First-principles data

DFT (PBEsol) predicts that Li3N (P6/mmm) (+1% biaxial strain in the (0001) plane) (remark: doubtful: two programs disagree under PBEsol) has a lowest zone-center optical phonon frequency (negative if imaginary) of -63.99 cm^-1.